rhombohedral Pb₅S₃SeTe(112̄0) surface [R3m], 6.4 Å film / PW91 (remark: doubtful: it includes the strain energy of another functional's geometry) / surface energy 0.5 J/m2
ScGaAlInO6 [R3], Zn substituting for Al, 1 in 4 / DFT-PBE / net spin moment of the cell 1 μB / largest spin moment on one atom 0.144 μB
rhombohedral sodium copper antimonide NaCu₄Sb₂ [R3̄m] / DFT-r2SCAN (remark: doubtful: it includes the strain energy of another functional's geometry) / formation energy -0.1 eV/atom
monoclinic indium gallium aluminum phosphide In₂GaAl₂P₅ [Cm], neutral In antisite on the Al site (site 1 of 2), 30-atom cell / HSE06@PBE / computed widest gap near the Fermi level 1.888 eV / computed gap between filled and empty levels 1.888 eV
hexagonal GeC [P6̄m2], neutral C antisite on the Ge site, 36-atom cell, Ge-rich / DFT-PBE (remark: doubtful: it includes the strain energy of another functional's geometry) / formation energy 0.6 eV
rhombohedral titanium bismuth aluminum oxide Ti₂BiAlO₆ [R3] / SevenNet-0 (machine-learned potential) / elastic constant C44 41.32 GPa / highest zone-centre vibration of the computed cell 561.5 cm⁻¹
rhombohedral indium gallium oxide InGaO₃(0001) surface [R3̄], 9.3 Å film / SevenNet-l3i5 (machine-learned potential) / surface energy 1.0 J/m2
Ga₂SeS, ultrathin sheet / PBE+D3 / computed band gap 1.8 eV
monoclinic silver copper oxide Ag₃Cu₅O₄ [Cm], neutral O vacancy defect (next to 2 Cu), 24-atom cell / DFT-PBEsol / computed widest gap near the Fermi level 0.551 eV / computed gap between filled and empty levels 0.551 eV
cubic scandium gold germanide ScAuGe(110) surface [F4̄3m], 6.7 Å film / DFT-PBE / mean distance to the nearest neighbour 2.710 Å / distance between the film's outermost nuclei 5.380 Å / shortest distance between two atoms 2.594 Å
IrO2 [P42/mnm], N substituting for O, 1 in 16 / SevenNet-l3i5 (machine-learned potential) / substitution energy 2.5 eV
KTaO3 [Pm-3m], Ti substituting for Ta, 1 in 8 / DFT-PBEsol / lattice constant a 3.986 Å / mean distance from the doped site to its 6 nearest neighbours 1.999 Å / change in volume per atom -0.295 %
monoclinic lithium gallium aluminum sulfide Li₃Ga₂AlS₆ [C2/m] / WC (remark: doubtful) / mean electron effective mass 0.49 m_e
hexagonal molybdenum nitride MoN [P6₃/mmc], Mn dopant on a Mo site (site 1 of 2), 6.25% Mn / DFT-PBEsol / density of states within about 0.4 eV of the Fermi level 0.425 states/eV per atom / spin polarisation near the Fermi level 12.73 % / net spin moment of the cell 2.771 μB / largest spin moment on one atom 2.728 μB
MnNiTe2 [P-3m1], (10-10) surface, 10.5 Å film / WC / density of states within about 0.2 eV of the Fermi level 0.555 states/eV per atom / spin polarisation near the Fermi level 19.23 % / largest spin moment on one atom 4.089 μB
orthorhombic Co-Ir-Ga compound CoIr₃Ga₁₂ [Amm2] / MACE-MPA-0 (machine-learned potential) / bulk modulus 112 GPa
trigonal tin silicide SnSi₅(112̄0) surface [P3m1], 7.9 Å film, hydrogen-capped / DFT-PBEsol / surface energy relative to the bulk and H2 molecules 0.107 J/m²
α-SnO [P4/nmm], neutral H interstitial, 32-atom cell, Sn-rich / PBE+D3(BJ) / formation energy 1.2 eV
Al3GaSe4 [I-42m] / DFT-r2SCAN / volume 24 Å³/atom
half-Heusler PtMnSb(110) surface, 6.6 Å film / DFT (LDA) / work function 4.7 eV
monoclinic GaAlIn₃N₂As₃(010) surface [Cm], 7.8 Å film / HSE03 / electron affinity 4.1 eV
tetragonal tantalum boride Ta₃B₂(100) surface [P4/mbm], 12.4 Å film / DFT-PBE / work function 4.1 eV
monoclinic SbTaSe₄ [Cm], ultrathin sheet, 2 layers / DFT (LDA) / work function 5.7 eV
trigonal indium gallium aluminum nitride InGa₂Al₃N₆ [P3m1], neutral In antisite on the Ga site (site 2 of 2), 36-atom cell / DFT-PBEsol / mean outward shift of the defect site's first shell of neighbours 0.157 Å / largest shift of a host atom 0.162 Å